Simulation summary

Mn solute at the Σ5(310)[001] STGB in fcc Rh (Rh-site substitution, d = 2.3 Å from the GB plane, GB area per solute 0.91 nm²) was studied in r2SCAN meta-GGA (remark: this method missed its lab check), where its solute segregation energy, referenced to a substitutional site in bulk Rh (negative values favour segregation) equals -0.06 eV.